DFT results

formula  space group  theory  lowest q = 0 optical phonon frequency ν_opt (minus sign if imaginary) [cm^-1]  orientationally averaged electronic relative permittivity εr,∞  long-wavelength refractive index n∞ averaged over polarisation directions  refractive index difference ne − no
MgSnSeO6  P312, no. 149  DFT (r2SCAN)  121.6  3.598  1.897  -0.197